Calculated properties

Formula	Symmetry	Case	Functional	Remark	Result
ordered Cd₀.₅Mg₀.₅SnO₂	P4mm, tetragonal	-	optB88-vdW	doubtful: it includes the strain energy of another functional's geometry	heat of formation -1.53 eV per atom
rutile-type CoF₂	-	-	HSE06	-	computed electronic band gap 5.02 eV
Rb5NaSe3	P-62m	-	r2SCAN	doubtful: it includes the strain energy of another functional's geometry	heat of formation -1.11 eV per atom
MoSeTe	-	sheet, +1.5% uniaxial strain in its plane, at right angles to a shortest lattice vector	rSCAN	-	computed direct band gap 1.277 eV